Simulation summary

Q: What does HSE06 with independent particles, at long wavelengths give for LiScF4 (I41/a)?
A: The zero-frequency IPA birefringence from the HSE06 band structure is 0.005 and the static refractive index (HSE06, independent-particle approximation) is 1.51.

Task: estimate the HSE06 with independent particles, at long wavelengths result for AgCuHgS4Si (I-4, no. 82).
Answer: zero-frequency IPA birefringence from the HSE06 band structure 0.084 and static refractive index (HSE06, independent-particle approximation) 2.53

Task: estimate the HSE06 with independent particles, at long wavelengths result for F5K2Mo (C2/c, no. 15).
Answer: zero-frequency IPA birefringence from the HSE06 band structure 0.012 and static refractive index (HSE06, independent-particle approximation) 1.45

Q: What does HSE06 with independent particles, at long wavelengths give for GdTaO4 (P2/c)?
A: The zero-frequency IPA birefringence from the HSE06 band structure is 0.100 and the static refractive index (HSE06, independent-particle approximation) is 2.02.

Q: What does HSE06 with independent particles, at long wavelengths give for HfO8Sr6 (Fm-3m, no. 225)?
A: The zero-frequency IPA birefringence from the HSE06 band structure is 0.000 and the static refractive index (HSE06, independent-particle approximation) is 1.78.

Q: What does HSE06 with independent particles, at long wavelengths give for Cl4Cs2F2Ta (C2/m, no. 12)?
A: The zero-frequency IPA birefringence from the HSE06 band structure is 0.077 and the static refractive index (HSE06, independent-particle approximation) is 1.67.

Task: estimate the HSE06 with independent particles, at long wavelengths result for BeHg3Se4 (I-42m, no. 121).
Answer: zero-frequency IPA birefringence from the HSE06 band structure 0.045 and static refractive index (HSE06, independent-particle approximation) 2.79

Q: What does HSE06 with independent particles, at long wavelengths give for MnCr2O4 (Fd-3m)?
A: The zero-frequency IPA birefringence from the HSE06 band structure is 0.000 and the static refractive index (HSE06, independent-particle approximation) is 2.04.

Task: estimate the HSE06 with independent particles, at long wavelengths result for CrNdO4Sr (I4mm, no. 107).
Answer: zero-frequency IPA birefringence from the HSE06 band structure 0.046 and static refractive index (HSE06, independent-particle approximation) 2.03

Task: estimate the HSE06 with independent particles, at long wavelengths result for LiSrSb (Pnma).
Answer: zero-frequency IPA birefringence from the HSE06 band structure 0.038 and static refractive index (HSE06, independent-particle approximation) 2.90

Task: estimate the HSE06 with independent particles, at long wavelengths result for F5K2V (P4/mmm, no. 123).
Answer: zero-frequency IPA birefringence from the HSE06 band structure 0.029 and static refractive index (HSE06, independent-particle approximation) 1.40

Task: estimate the HSE06 with independent particles, at long wavelengths result for gadolinium chromium borate (R32, no. 155).
Answer: zero-frequency IPA birefringence from the HSE06 band structure 0.069 and static refractive index (HSE06, independent-particle approximation) 1.87